Calculated properties

Within r²SCAN + spin-orbit coupling, holes in AgAlS2 (R-3m) is found to have a thermopower S with 1e+18 carriers/cm³ at 600 K of 714 μV K⁻¹, a thermopower S with 1e+19 carriers/cm³ at 600 K of 516 μV K⁻¹, a thermopower S with 1e+20 carriers/cm³ at 600 K of 319 μV K⁻¹ and a thermopower S with 1e+21 carriers/cm³ at 600 K of 137 μV K⁻¹. Conduction-band electrons in hexagonal Te₂Se (P6₃mc, hexagonal) was studied in HSE06 + spin-orbit coupling, where its thermopower S with 1e+18 carriers/cm³ at 600 K equals -232 μV K⁻¹, its thermopower S with 1e+19 carriers/cm³ at 600 K equals -218 μV K⁻¹, its thermopower S with 1e+20 carriers/cm³ at 600 K equals -130 μV K⁻¹ and its thermopower S with 1e+21 carriers/cm³ at 600 K equals -50 μV K⁻¹.